{"compound": "Pb4F7I", "space_group": "Cmcm", "system": "neutral Pb vacancy (11-fold site), 24-atom cell", "method": "AM05", "remark": "doubtful: the cell's symmetry or starting geometry may have kept it from a lower structure", "theoretical widest band gap in the vicinity of the Fermi level [eV]": 2.339, "theoretical occupied-unoccupied gap [eV]": 0.463}
{"compound": "Cd2SnSiO6", "space_group": "#146", "system": "Ga on the Sn site, 1 of 4 replaced", "method": "DD-RSH-CAM", "remark": "doubtful: the k-mesh, or the interpolation on it, may be too coarse", "theoretical widest band gap in the vicinity of the Fermi level [eV]": 3.214, "theoretical occupied-unoccupied gap [eV]": 0.000}
{"compound": "Cd5Hg2ZnS8", "space_group": "#1", "system": "neutral Cd interstitial, supercell size: 32 atoms", "method": "HSE06 hybrid DFT", "theoretical widest band gap in the vicinity of the Fermi level [eV]": 1.025, "theoretical occupied-unoccupied gap [eV]": 1.025}
{"compound": "Sr2AgAuO4", "space_group": "#12", "system": "Na on the Sr site, 1 of 6 replaced", "method": "HSE06 hybrid DFT", "theoretical widest band gap in the vicinity of the Fermi level [eV]": 2.372, "theoretical occupied-unoccupied gap [eV]": 0.000}
{"compound": "SnGeSi14", "space_group": "#8", "method": "HSE06 hybrid DFT", "theoretical widest band gap in the vicinity of the Fermi level [eV]": 0.328, "theoretical occupied-unoccupied gap [eV]": 0.328}
{"compound": "MgCd2SnO4", "space_group": "#38", "method": "DSH", "remark": "doubtful: a label or description may not fit the structure that was computed", "theoretical widest band gap in the vicinity of the Fermi level [eV]": 1.542}
{"compound": "In5Al2PAs6", "space_group": "Imm2", "method": "HSE06 hybrid DFT", "theoretical widest band gap in the vicinity of the Fermi level [eV]": 1.024, "theoretical occupied-unoccupied gap [eV]": 1.024}
{"compound": "Ta2O5", "space_group": "#59", "method": "DD-RSH-CAM", "theoretical widest band gap in the vicinity of the Fermi level [eV]": 4.995, "theoretical occupied-unoccupied gap [eV]": 4.995, "lab value": "Ta2O5 (phase not stated): band gap 4.1 eV (approximate value)"}
{"compound": "BeAg2SnSe4", "space_group": "#82", "method": "HSE06 hybrid DFT", "theoretical widest band gap in the vicinity of the Fermi level [eV]": 1.462, "theoretical occupied-unoccupied gap [eV]": 1.462}
{"compound": "InGa2B2As5", "space_group": "#160", "system": "Al on the B site (site 2 of 2), 1 of 8 replaced", "method": "HISS", "theoretical widest band gap in the vicinity of the Fermi level [eV]": 0.424, "theoretical occupied-unoccupied gap [eV]": 0.424}
{"compound": "Hf2CN4", "space_group": "#164", "system": "Sn on the Hf site, 1 of 8 replaced", "method": "HSE06 hybrid DFT", "theoretical widest band gap in the vicinity of the Fermi level [eV]": 2.855, "theoretical occupied-unoccupied gap [eV]": 2.855}
{"compound": "Cs2Sr2AsSb", "space_group": "P4mm", "method": "HSE06 hybrid DFT", "theoretical widest band gap in the vicinity of the Fermi level [eV]": 1.801, "theoretical occupied-unoccupied gap [eV]": 1.801}
{"compound": "Ga3Al4P6As", "space_group": "#8", "system": "Si on the Ga site (site 1 of 3), 1 of 9 replaced", "method": "r2SCAN+rVV10", "theoretical widest band gap in the vicinity of the Fermi level [eV]": 1.691, "theoretical occupied-unoccupied gap [eV]": 0.000}
{"compound": "V2IrCoGe2", "space_group": "#6", "system": "Nb on the vanadium site (site 2 of 8), 1 of 16 replaced", "method": "HSE06 hybrid DFT", "theoretical widest band gap in the vicinity of the Fermi level [eV]": 1.298, "theoretical occupied-unoccupied gap [eV]": 1.298}
{"compound": "Zn2OS", "space_group": "#122", "system": "Se on the O site, 1 of 10 replaced", "method": "r2SCAN+D3(BJ)", "theoretical widest band gap in the vicinity of the Fermi level [eV]": 1.683, "theoretical occupied-unoccupied gap [eV]": 1.683, "lab value": "ZnO0.5S0.5 (alloy): band gap 2.6 eV (film)"}
{"compound": "BaBiBO4", "space_group": "P-1", "method": "r2SCAN meta-GGA", "theoretical widest band gap in the vicinity of the Fermi level [eV]": 3.440, "theoretical occupied-unoccupied gap [eV]": 3.440}